| Crystal | Space group | Functional | Average Rb-site bond length (6 nearest neighbors) [Å] |
|---|---|---|---|
| Rb2YSbTe4 | P2/m | r2SCAN | 3.661 |